DFT results

* KNd2AgS4 (space group Cmcm): r²SCAN+rVV10 energy of formation -1.85 eV per atom
* weberite-type NbO₇Tb₃: r²SCAN shear modulus 84 GPa, Young's modulus 213 GPa
* Hf₄N₂₁Y₁₆ (space group P1), spin-unpolarized: r²SCAN energy of formation -1.86 eV per atom
* Sr3CdS4 (space group P-43m), (311) surface: r²SCAN surface energy 0.54 J/m²
* Bi₂GeS₄ (space group R3̄m): HSE06 calculated least direct gap 1.10 eV
* O₄SrTlV (space group P2₁2₁2₁): HSE06 with spin-orbit coupling where it matters, over all directions mean electron mass 2.23 electron masses
* Ag₃₂PdSc₃₁ (space group Im3̄m): PBEsol net moment 0.00 μB per atom
* AlCrO₈W₂ (space group P2/c): r²SCAN+U largest atomic moment 2.44 μB, magnetisation 0.00 T, lead of parallel spins over the best other order -21 meV per magnetic atom